Calculated properties

monoclinic ordered MgTe₀.₇₅S₀.₂₅ in Cm
functional: hybrid DFT (HSE06)
volume per atom: 31 Å³/atom

hexagonal Os₂B₃ in P6₃/mmc
functional: DFT (PBEsol)
density of electronic states g(E) within roughly 0.2 eV on either side of the Fermi level: 0.158 states/eV per atom

monoclinic scandium niobate in C2/m, biaxial ε_∥ = +0.8%, (001) plane
functional: hybrid DFT (HSE06)
volume per atom: 14 Å³/atom

orthorhombic MnRhPtAu in Pmmm
functional: AM05
density of electronic states g(E) within roughly 0.4 eV on either side of the Fermi level: 0.999 states/eV per atom
highest spin magnetic moment among all atomic sites: 3.690 Bohr magnetons